Computed values

Calculations on orthorhombic VFeSi (space group Pnma, No. 62) with r²SCAN yield a 44 component of the elastic stiffness tensor in Voigt notation of 117 GPa, a 55 component of the elastic stiffness tensor in Voigt notation of 88.2 GPa and a 66 component of the elastic stiffness tensor in Voigt notation of 164 GPa.
Calculations on cubic Rb$_3$BiSe$_3$ (space group P2$_1$3, No. 198) with r2SCAN+rVV10 yield a mean atomic volume of 36.6 Å3/atom.
Calculations on monoclinic C$_{18}$H$_{10}$S$_2$ (space group P2$_1$/c, No. 14) with r2SCAN+rVV10 yield an average volume of carbon atoms by Bader partitioning of 10.7 Å^3, an average volume of hydrogen atoms by Bader partitioning of 6.4 Å^3 and an average volume of sulfur atoms by Bader partitioning of 24.9 Å^3.
Calculations on orthorhombic SrMg$_4$Au (space group Pmma, No. 51) with r²SCAN yield a maximum ρλ over the transport axes of 32.6 ×10⁻¹⁶ Ω m².
With r²SCAN, we obtain for CoRu (space group Pmma) a 44 component of the elastic stiffness tensor in Voigt notation of 157 GPa, a 55 component of the elastic stiffness tensor in Voigt notation of 107 GPa and a 66 component of the elastic stiffness tensor in Voigt notation of 121 GPa.
With r²SCAN, we obtain for monoclinic ordered RhGe$_{0.5}$Si$_{0.5}$ (space group P2$_1$/m, No. 11) a 11 component of the elastic stiffness tensor in Voigt notation of 388 GPa, a 12 component of the elastic stiffness tensor in Voigt notation of 135 GPa, a 13 component of the elastic stiffness tensor in Voigt notation of 142 GPa, a 22 component of the elastic stiffness tensor in Voigt notation of 186 GPa, a 23 component of the elastic stiffness tensor in Voigt notation of 170 GPa and a 33 component of the elastic stiffness tensor in Voigt notation of 317 GPa.
Calculations on rhombohedral Ag$_3$AsSe$_3$ (space group R3c, No. 161) with r²SCAN yield a mean Bader charge on silver atoms of 0.32 e, a mean Bader charge on arsenic atoms of 0.53 e and a mean Bader charge on selenium atoms of -0.50 e.
Calculations on monoclinic TaPd$_3$Au$_4$ (space group C2/m, No. 12) with r²SCAN yield a mean atomic volume of 16.3 Å3/atom.
Calculations on tetragonal Y$_3$Au$_2$In (space group P4/mmm, No. 123) with r²SCAN yield a rigidity modulus of 33.6 GPa, an E of 88.7 GPa, a Poisson ratio (ν) of 0.32, a density of 8.86 g cm⁻³, a bulk modulus (K) of 81.1 GPa and an elastic anisotropy index Aᵁ of 0.31.
Calculations on cubic LiHfRhSn (space group F$\bar{4}$3m, No. 216) with r²SCAN yield a mean atomic volume of 16.4 Å3/atom.
Calculations on tetragonal Li$_2$CoI$_4$ (space group I$\bar{4}$2m, No. 121) with r2SCAN+U+rVV10 yield an electron band mass of 23.00 m_e.
With r²SCAN, we obtain for hexagonal HfNiZn (space group P$\bar{6}$2m, No. 189) a bare intraband plasma frequency ħω_p of 3.97 eV, a lowest of the three principal unscreened plasma energies of 3.30 eV, an energy of the lowest-lying plasmon of 15.43 eV, an absorptance averaged over the solar spectrum in the opaque limit of 42 %, a T$_{lum}$ (film thickness 10 nm) of 17 % and a spectral width of the indefinite-permittivity range of 0.00 eV.
Calculations on monoclinic C$_{22}$H$_{14}$ (pentacene) (space group P2$_1$, No. 4) with r2SCAN+rVV10 yield an energy separation between the two highest valence bands of 0.37 eV.
With r2SCAN+rVV10, we obtain for Li2TcI6 (space group R-3) an I quadrupolar asymmetry parameter η$_Q$ of 0.03, an I quadrupolar coupling magnitude of 755 MHz and a position of the highest-frequency peak in the iodine NQR spectrum of 226 MHz.
With r²SCAN, we obtain for trigonal Ba$_3$Cu$_2$ (space group P$\bar{3}$m1, No. 164) a ΔE$_f$ of 0.08 eV atom⁻¹.
Calculations on tetragonal AgReO$_2$F$_4$ (space group P$\bar{4}$2$_1$m, No. 113) with r2SCAN with spin–orbit coupling yield a spin-orbit-induced spin splitting in the valence band of 9 meV, a coefficient α of the SOC-induced valence-band spin splitting of 0.09 eV Å and a conduction-electron spin splitting of 42 meV.
Calculations on monoclinic FrInP$_2$S$_7$ (space group C2, No. 5) with r2SCAN+rVV10 shifted to the HSE06 gap yield a refractive index n for 589 nm light polarised normal to (001) of 2.24, a RI at 589 nm (along b) of 2.32 and a RI at 589 nm (along a) of 2.38.
Calculations on orthorhombic HfCu$_2$Ga$_3$ (space group Cmmm, No. 65) with r²SCAN yield a Cu quadrupolar coupling magnitude of 11.2 MHz and a position of the highest-frequency peak in the copper NQR spectrum of 5.58 MHz.
With r2SCAN+rVV10, we obtain for triclinic C$_{14}$H$_{26}$AuF$_6$N$_{10}$Ni$_2$O$_4$P (space group P$\bar{1}$, No. 2) a nearest-neighbour Ni–N distance of 2.01 Å.
With r2SCAN+U, we obtain for Sr2CrNbO6 (space group C2/m) an effective mass of electrons normal to the (100) plane of 0.49 m_e, an electron effective mass m$_e$* along the c direction of 0.97 m_e and an electron effective mass along [010] of 0.98 m_e.
Calculations on tetragonal Sc$_3$MgIr$_2$ (space group P4/mmm, No. 123) with r²SCAN yield a CIELAB lightness of 75, a redness (a*) of 2, a CIELAB b* of 6 and a CIELAB chroma C* of 6.
With r2SCAN+U, we obtain for triclinic Li$_2$NpSnBr$_8$ (space group P$\bar{1}$, No. 2) an EFG tensor eigenvalue V$_{zz}$ for Li of 0.073 ×10²¹ V/m², a Li quadrupolar asymmetry parameter η$_Q$ of 0.47, a Li quadrupolar coupling magnitude of 0.070 MHz, a position of the highest-frequency peak in the lithium NQR spectrum of 0.036 MHz, an EFG tensor eigenvalue V$_{zz}$ for Sn of -7.71 ×10²¹ V/m² and a Sn quadrupolar asymmetry parameter η$_Q$ of 0.79.
Calculations on hexagonal PbS (lead sulphide) (space group P6$_3$/m, No. 176) with r2SCAN+rVV10 shifted to the HSE06 gap yield a theoretical blueshift of the absorption onset from the bandgap of 0.31 eV, an optical absorption edge at 10 μm⁻¹ (direct transitions only) of 2.35 eV, an absorption coefficient at 589 nm from direct transitions of 0.00 per μm and a η$_{max}$ of an ideal 0.5 μm thick solar cell (direct transitions only) of 14.3 %.
With r²SCAN, we obtain for rhombohedral Ca$_2$LaAg$_2$Ge$_2$ (space group R$\bar{3}$m, No. 166) a nearest-neighbour Ag–Ge distance of 2.66 Å, a nearest-neighbour Ca–Ge distance of 3.05 Å and a nearest-neighbour La–Ag distance of 3.37 Å.